Simulation summary

At the EAM (force field) level, PdPtNi6 (space group Pmm2) shows a frequency of the lowest Γ-point optical mode (negative values denote imaginary frequencies) of 93.74 cm⁻¹.

According to SevenNet-0 (machine-learned potential), Sn₂FeNbO₆ (space group P4/mmm, no. 123) (remark: not the ground state) has a frequency of the lowest Γ-point optical mode (negative values denote imaginary frequencies) of -200.7 cm⁻¹.

At the SevenNet-0 (machine-learned potential) level, CaTi₂SnO₆ (space group Fm3̄m, no. 225) shows a frequency of the lowest Γ-point optical mode (negative values denote imaginary frequencies) of -189.3 cm⁻¹.

At the DFT (LDA) level, AuIn2 (space group P-3m1) shows a frequency of the lowest Γ-point optical mode (negative values denote imaginary frequencies) of 69.84 cm⁻¹.

According to MACE-MPA-0 (machine-learned potential), CuAgCl₂ (space group P4̄m2, no. 115) (at 3 GPa) (remark: doubtful: it relaxed to a cell whose proportions differ from the given one's by over 8%) has a frequency of the lowest Γ-point optical mode (negative values denote imaginary frequencies) of 19.14 cm⁻¹.

At the DFT-PBEsol level, GaAl₂PAs₂ (space group P3m1, no. 156) (at 3 GPa) shows a frequency of the lowest Γ-point optical mode (negative values denote imaginary frequencies) of 57.03 cm⁻¹ and a relative permittivity εr (electronic contribution, averaged over directions) of 9.949.

At the DFT (r2SCAN) level, α-trilithium nitride (-1% biaxial strain in the (0001) plane) shows a frequency of the lowest Γ-point optical mode (negative values denote imaginary frequencies) of -65.95 cm⁻¹, a relative permittivity εr (electronic contribution, averaged over directions) of 5.117 and an orientationally averaged refractive index in the long-wavelength limit of 2.262. Experimentally, unstrained Li3N (P6/mmm) has a refractive index of 2.12 (at 589 nm).

According to PET-OMAD-S+D3(BJ) (machine-learned potential), ScB₇N₈ (space group Amm2, no. 38) has a frequency of the lowest Γ-point optical mode (negative values denote imaginary frequencies) of -303.8 cm⁻¹.